Calculated properties

the study of a defect in HSE06 (on r2SCAN+rVV10's structures) run on β-V2O5 [P21/m], interstitial Be finished: HSE06 trap depth of the deepest defect level, relative to the nearest band edge = 0.77 eV